## monoclinic Cu<sub>2</sub>OF<sub>2</sub> [C2/m]
rev-vdW-DF2 results
remark: doubtful
lattice parameter b: 8.432 Å

## tetragonal vanadium molybdenum silicide VMo<sub>4</sub>Si<sub>10</sub> [I4/mmm], -1.6% uniaxial strain along [001]
PBEsol results
average transverse strain: 0.307 %

## orthorhombic gallium aluminum antimonide Ga<sub>2</sub>AlSb<sub>3</sub> [Imm2], at 6 GPa
PBE+D3(BJ) results
volume per atom: 26.6 Å3/atom

## trigonal ZrPtS<sub>2</sub>Se<sub>2</sub> [P3m1], +2.25% shear strain between [0001] and [1-100]
PBE+D3(BJ) results
mean nearest-neighbour (NN) spacing: 2.534 Å
minimum first-shell distance around Pt: 2.505 Å
distance from Pt to its farthest first-shell neighbor: 2.509 Å